First-principles data

With DFT (PBE), we obtain for the (110) surface of bct Sn (I4/mmm) (20.1 Å film) a density of states within about 0.2 eV of the Fermi energy of 0.589 states/eV per atom.
With DFT (PBE), we obtain for a (001)-oriented surface of MnP-type RhGe (thickness t = 13.0 Å) a density of states within about 0.2 eV of the Fermi energy of 0.485 states/eV per atom.
Calculations on SnPbGe2 (Pmn21) with DFT (PBEsol) (remark: doubtful) yield a density of states within about 0.2 eV of the Fermi energy of 0.113 states/eV per atom.
Calculations on the (100) surface of AgCoGaO3 (Pmn21) (4.0 Å film) with r2SCAN+rVV10 yield a density of states within about 0.2 eV of the Fermi energy of 0.265 states/eV per atom, a spin polarisation of the electronic states near the Fermi level of -71.23 % and a highest spin moment of any atom of 2.422 μB.
With DFT-LDA, we obtain for the (110) surface of B2 HfRu (Pm-3m) (13.6 Å film) a density of states within about 0.2 eV of the Fermi energy of 0.539 states/eV per atom.
Calculations on a 2D form of 1T-NbS₂ (P3̄m1, No. 164) (number of layers: 1) with DFT (PBEsol) yield a density of states within about 0.2 eV of the Fermi energy of 0.608 states/eV per atom.
Calculations on a slab model of the (100) surface of tin antimonide SnSb (thickness of about 15 Å, with substitution of the outermost Sn by Pb) with WC (remark: doubtful: the average over energy may be far from the value at the Fermi level itself, and can even change the other way) yield a density of states within about 0.2 eV of the Fermi energy of 0.445 states/eV per atom.
Calculations on a (111)-oriented surface of AuCu3-type LuPd₃ (thickness t = 4.6 Å) with DFT (PBEsol) yield a density of states within about 0.2 eV of the Fermi energy of 0.651 states/eV per atom.